| crystal | space group | system | theory | result |
|---|---|---|---|---|
| NbMoAuAl5 | Pmm2 | - | PBEsol+DMFT | maximum PM-phase persistent d-shell moment 0.117 Bohr magnetons; maximum instantaneous local moment of a d shell 1.727 Bohr magnetons; mass enhancement m*/m 1.102 |
| Sr4N2FI | R-3m, No. 166 | - | PET-MAD-S 1.6 (machine-learned potential) | bulk modulus B 48 GPa |
| Sc3RuGa3Ge2 | P-62m, No. 189 | - | r2SCAN | cell volume per atom 17.4 A^3/atom |
| Ga4SnSb2Te | Fmm2, No. 42 | under biaxial strain of +1.6% in the (001) plane | r2SCAN+D3(BJ) | cell volume per atom 29.4 A^3/atom |